rVV10 run on Sc3Hf3MnTe2 (P-62m) finished: D(E) averaged from about 0.4 eV below to about 0.4 eV above EF = 0.996 states/eV per atom, spin polarization near the Fermi level = -0.11 %, largest local spin magnetic moment μ_spin = 1.015 μB, μ_orb of the most magnetic element = -0.023 μB
rev-vdW-DF2 run on HfNbTe4 (P-3m1), Bi substituting for Nb, 1 in 4 finished: D(E) averaged from about 0.4 eV below to about 0.4 eV above EF = 0.424 states/eV per atom
r2SCAN run on stannite-type HgCu2SiTe4, Ti incorporated on the Hg sublattice, 1 in every 4 substituted finished: a = 6.153 Å, c-axis lattice parameter = 11.81 Å, average bond length at the dopant site (4 nearest neighbors) = 2.788 Å, ΔV_atom/V_atom = -0.243 %
PET-OMAD-S+D3(BJ) (machine-learned potential) run on Ga2AlB2P5 (Cm) finished: elastic Debye temperature θD = 565.7 K